Computed values

Q: What does RPBE give for W2 cluster adsorbed on clean RuAl(110) (most favorable adsorption geometry found, cluster unreacted with the surface) (remark: the same calculation in r2SCAN+rVV10 missed its lab check)?
A: The binding energy per atom against isolated adatoms (positive if bound) is 0.20 eV, the energy to detach one atom as an isolated adatom is 0.40 eV, the energy per atom relative to the bulk metal is 1.75 eV and the binding energy per atom against free atoms (positive if bound) is 5.90 eV.

Q: What does hybrid DFT (HSE06) give for a Si atom (bonded to 3 N at 1.73 to 1.77 Å and 1 Si at 2.63 Å; 1.3 Å from the defect's centre; 3.3 Å into the amorphous Si3N4 from the interface at the N face (000-1) of GaN) at an N vacancy (charge -1; 4.0 Å into the amorphous Si3N4 from the interface at the N face (000-1) of GaN) in a stack of Si₃N₄/GaN (polar faces) (remark: one small model of the interface; a bond of the stack has broken)?
A: The intrinsic-atomic-orbital (IAO) charge of Si (ground state) is 0.98 e.

Task: estimate the DFT (r2SCAN) result for a W–La defect pair (WHf–LaHf) in m-hafnium oxide (most favourable atomic arrangement for each defect charge) (remark: the supercell may bias an open shell's anisotropy; not checked against measurements).
Answer: lowest principal value of the elastic dipole (positive if it expands the crystal) (charge -1, Fermi level at the valence band top) 12.4 eV, middle principal value of the elastic dipole (positive if it expands the crystal) (charge -1, Fermi level at the valence band top) 15.1 eV and highest principal value of the elastic dipole (positive if it expands the crystal) (charge -1, Fermi level at the valence band top) 22.4 eV

Task: estimate the rev-vdW-DF2 + harmonic transition-state theory result for outward O diffusion at Pd(111) (adsorbed oxygen at 10.1 atoms per nm² (6 per cell), only the most loosely bound atom below the surface, moving from its most favorable site between 2.15 and 4.3 Å deep to the most favorable one at most 2.15 Å deep) (remark: not checked against measurements; the saddle leads to a state with another adatom moved).
Answer: log10 of the rate constant in s⁻¹ (200 °C) 6.4, log10 of the rate constant in s⁻¹ (300 °C) 7.6 and log10 of the rate constant in s⁻¹ (400 °C) 8.4

Task: estimate the PBEsol ΔSCF on r²SCAN geometries result for an Al atom (bonded to 5 O at 1.81 to 1.94 Å; 2.3 Å from the defect's centre; 3.4 Å into the amorphous Al2O3 from the electrode's outer plane) at an O vacancy (3.8 Å into the amorphous Al2O3 from the electrode's outer plane) in a stack of metal-insulator-metal stack (amorphous Al₂O₃, W(110) electrodes, O excess of 6.2 atoms/nm²) (remark: atoms' shifts narrowly missed their lab check; one small model of the interface; the stack has a lower, rebuilt form; includes a wider rearrangement of the stack; a lower structure may be missing; a final state screened by an electron from the metal, up to 1 eV under the poorly screened one; the frozen core made Al's shifts 12% off in test molecules).
Answer: core-level Al 2p binding-energy shift (relative to the same atom without the defect) 0.32 eV, initial-state part of the Al 2p shift (relative to the same atom without the defect) 0.77 eV and final-state (screening) part of the Al 2p shift (relative to the same atom without the defect) -0.45 eV

Task: estimate the DFT (LDA) result for a perovskite (BaTiO₃)_8 cell with In occupying 1 and Ta occupying 1 of the Ti positions (stress-free monoclinic cell (Cm), most stable ordering examined, a ≤ b ≤ c in pseudocubic notation, constant-strain values for one domain at 0 K) (remark: the same calculation in r2SCAN+rVV10 missed its lab check; the cell is polar, so this may be a frozen ferroelectric's response).
Answer: lowest principal static permittivity 31.7, middle principal static permittivity 71.9 and highest principal static permittivity 80.7

Task: estimate the hybrid DFT (HSE06) result for V_O+F near the SiO₂/4H-SiC polar-face interfaces (d = 2.6 Å into a-SiO₂ from interface 1, 4H-SiC(0001) Si face / a-SiO₂) (remark: one site in one model; the passivant doesn't stay bonded at the defect; a nearby site is lower; a lower state of another sort isn't counted; this method missed its lab check).
Answer: transition level above valence band of 4H-SiC (+1/0) 1.72 eV and transition level above valence band of 4H-SiC (0/-1) 2.52 eV

Q: What does r²SCAN+rVV10 give for V_O near the interface of amorphous Al₂O₃ deposited on monolayer WSe₂ (site with bonds to 4 Al in the amorphous Al₂O₃ layer, 5.8 Å from interface 1, E_F at the top of the monolayer WSe₂ valence band, with respect to O₂ molecules) (remark: one site in one model; not checked against measurements)?
A: The formation energy (charge +1) is 5.63 eV and the formation energy (charge 0) is 6.79 eV.

Task: estimate the B3LYP-D4/C-PCM result for the aqueous cleavage of the Si-N bond of Si(OPO(OH)2)(OH)2-NHSiH3 (a cluster model of nitride in phosphoric acid) by water (helped by NH3) (3 further explicit waters, etchant at 1 mol/L, associative path) (remark: this method missed its lab check; ωB97M-V's Si-N barriers are far below those from measured etch rates).
Answer: Gibbs energy rise at 25 °C (between the two points that set ωB97M-V's barrier) 63.6 kJ/mol

Task: estimate the LAK ΔSCF on r²SCAN geometries result for an O atom (neighbours Zn at 1.89 Å (which has 4 O), In at 2.06 Å (5 O), In at 2.16 Å (4 O), In at 2.45 Å (6 O); 2.31 Å from the defect) at an O vacancy holding one H (charge +1; as H on metal; the missing O was bonded to 3 In; nearest metals In at 2.1 Å, In at 2.3 Å, In at 2.4 Å, Zn at 3.1 Å and In at 3.8 Å) in amorphous In-Zn oxide (In:Zn = 5:1) (remark: not checked against measurements; a learned potential made the glass; without the cell's charged background, about 0.2 eV higher per unit of positive charge).
Answer: core-level O 1s binding-energy shift (relative to its element's mean in the defect-free film) 0.68 eV

Task: estimate the hybrid DFT (HSE06) result for a substitutional Cr impurity at the Al site (CrAl) in alpha-alumina [#167] (charge +1, spin 1, about C1 symmetry, nucleus: Al with 6 O at 1.83 to 2.01 Å, 2.83 Å from the atom with the most spin, mean of 2 alike) (remark: the isotropic part lacks core polarization).
Answer: principal ²⁷Al hyperfine value (smallest in size) 3.53 MHz, principal ²⁷Al hyperfine value (middle in size) 3.57 MHz and principal ²⁷Al hyperfine value (largest in size) 6.53 MHz

Task: estimate the HISS result for a substitutional Ir impurity at the Ga site (IrGa) in zinc blende gallium arsenide [#216] (spin state with total moment 1 μB for defect charge +1 and 2 μB for defect charge 0) (remark: the spin is unsure; such values missed their lab check).
Answer: emission width at 0 K (electron capture at charge +1) 0.12 eV and emission width at 0 K (hole capture at charge 0) 0.12 eV